Calculated properties

DFT-r2SCAN predicts that Al2AuIr2NiTi2 (space group P-4m2) (remark: metallic, and in good metals electrons carry most of the heat) has a Pugh ratio (K/G) of 2.73, a speed of longitudinal sound waves of 5.10 km s⁻¹, a transverse acoustic velocity of 2.53 km s⁻¹, a mean sound velocity v_m of 2.84 km s⁻¹, a Debye temp. of 348 K and a lower limit of lattice thermal conductivity of 0.96 W/mK. r2SCAN+rVV10 gives Ca4AsBr5 (space group C2/m) a Pugh ratio (K/G) of 1.64, a speed of longitudinal sound waves of 3.66 km s⁻¹, a transverse acoustic velocity of 2.12 km s⁻¹, a mean sound velocity v_m of 2.36 km s⁻¹, a Debye temp. of 225 K and a lower limit of lattice thermal conductivity of 0.45 W/mK. DFT-r2SCAN gives Ag2ZrMg (space group Fm-3m) (remark: metallic, and in good metals electrons carry most of the heat) a Pugh ratio (K/G) of 2.70, a speed of longitudinal sound waves of 4.54 km s⁻¹, a transverse acoustic velocity of 2.26 km s⁻¹, a mean sound velocity v_m of 2.54 km s⁻¹, a Debye temp. of 283 K and a lower limit of lattice thermal conductivity of 0.71 W/mK. DFT-r2SCAN gives FeVB3 (space group Cmcm) (remark: metallic, and in good metals electrons carry most of the heat) a Pugh ratio (K/G) of 1.25, a speed of longitudinal sound waves of 9.84 km s⁻¹, a transverse acoustic velocity of 6.13 km s⁻¹, a mean sound velocity v_m of 6.75 km s⁻¹, a Debye temp. of 1012 K and a lower limit of lattice thermal conductivity of 3.1 W/mK.